Task: estimate the RPBE result for a Si dangling bond (backed by two O and one Si) near the interface of SiO2 on Si(110) (1.4 Å into the amorphous SiO2 from interface 1, total charge 0, reaction: Si-F + H2O → Si-OH + HF) (remark: one path at one site in one model; not checked against measurements).
Answer: IS energy vs. isolated neutral passivated site + H<sub>2</sub>O(g) 0.21 eV

Q: What does r2SCAN give for a Si dangling bond (backed by three Si, a centre of the Pb family) near the interface of SiO2 on Si0.75Ge0.25(110) strained to Si (0.7 Å into the Si0.75Ge0.25 from interface 2, total charge 0, reaction: Si-H + H2O → Si-OH + H2) (remark: one path at one site in one model; the bonds that change differ from those named; the reactants have a lower arrangement; not checked against measurements)?
A: The IS energy vs. isolated neutral passivated site + H<sub>2</sub>O(g) is 0.49 eV.